ordered Mg0.5Zn0.5S [I-42d]; derived from r2SCAN+rVV10 and from the RPA on formation and cohesion (on r2SCAN's orbitals); RPA heat of formation per unit volume: 10.44 kJ/cm³